Within MACE-MPA-0 (machine-learned potential), rhombohedral In₃Al₂As₃Sb₂ (No. 160) (biaxially strained by +3% in the (10-10) plane) is found to have a lowest zone-center optical phonon frequency (negative if imaginary) of 26.09 cm-1.
tetragonal In₂AlAs₂Sb (No. 119) (P = 1.5 GPa) was studied in DFT-PBEsol, where its lowest zone-center optical phonon frequency (negative if imaginary) equals 34.86 cm-1, its average κ_L at room temperature equals 7.900 W/m-K, its phonon thermal conductivity κ_ph in the plane normal to c at room temperature equals 9.316 W/m-K and its Tr(κ_L)/3 at room temperature with zero isotopic mass variance equals 7.917 W/m-K.